DFT results

KCo(C2H8N2)(CO3)2·H2O (P2/c, monoclinic) by r2SCAN+U+rVV10 -> interlayer slip barrier per unit area 20.88 meV Å⁻², barrier height for layer gliding (at the higher-barrier gap where there are two) 20.88 meV Å⁻²
brucite-type Mn(OH)2 by r2SCAN+U+rVV10 -> interlayer slip barrier per unit area 11.54 meV Å⁻²
orthorhombic GeS (Pnma) by rev-vdW-DF2 -> interlayer slip barrier per unit area 8.07 meV Å⁻², barrier height for layer gliding (at the higher-barrier gap where there are two) 8.07 meV Å⁻²
YSbSe3 (R3m, rhombohedral) by r2SCAN+rVV10 -> interlayer slip barrier per unit area 2.51 meV Å⁻², barrier height for layer gliding (at the higher-barrier gap where there are two) 2.51 meV Å⁻²